YIn2AlN4 (I4/mmm); DFT-PBEsol; formation energy from the elements -0.6 eV atom⁻¹
Zn2GeSiN4 (No. 121); B3PW91; calculated energy band gap 3.5 eV